1. bilayer of α-In2Se3-type Ga2Te3 (fourfold side down) in AbBcA AbBcA stacking, stacking order: bottom → top, anions: uppercase: optB86b-vdW (remark: not checked against measurements; rough, as the gap is nearly or fully closed; a layer's own planes slip at some shifts, so it may keep its form only by symmetry; sensitive to the choice of valence shells) relative stacking energy, referenced to AbBcA BcCaB 123.58 meV per unit cell, spacing of the atomic planes bounding the van der Waals gap 4.117 Å